First-principles data

Compound & System & Functional & Remark & Log10 of the net rate per site in s⁻¹, ignoring competing reactions (250 °C) & Log10 of the net rate per site in s⁻¹, ignoring competing reactions (400 °C) & Log10 of the net rate per site in s⁻¹, ignoring competing reactions (550 °C) \\
\hline
amorphous Al2O3 with 7.2 OH per nm² & reaction MoCl5 → MoCl4* + Cl* at a full inhibitor layer of butylphosphonic acid (bound by BuPO3H2 + OH* → PC4H10O3* + H2O; 5.4 per nm²), 1.11 nm² cell, gas at 10 Pa & transition-state theory on r²SCAN+rVV10 & not checked against measurements; from a constrained structure, not a true saddle; one patch of a glass that a learned potential made; the final products' energy is unknown; the reference layer relaxed to a lower form; the slab has a lower form; with estimated vibrations & -91.1 & -71.3 & -58.7 \\
amorphous Si3N4 film surface with NH2 and NH site densities of 4.3 and 4.3 nm⁻², respectively & reaction [C7H5O2]* + MoO2Cl2 → Cl* + [C7H5O2]MoO2Cl at a full inhibitor layer of benzoic acid (bound by PhCOOH + NH2* → C7H5O2* + NH3; 4.3 per nm²), 1.16 nm² cell, gas at 10 Pa & transition-state theory on rev-vdW-DF2//r²SCAN+rVV10 & not checked against measurements; a higher saddle may lie on the way; its edge-sharing tetrahedra may be unusually reactive; one patch of a glass that a learned potential made; the slab has a lower form; with estimated vibrations & -24.1 & -18.8 & -15.4 \\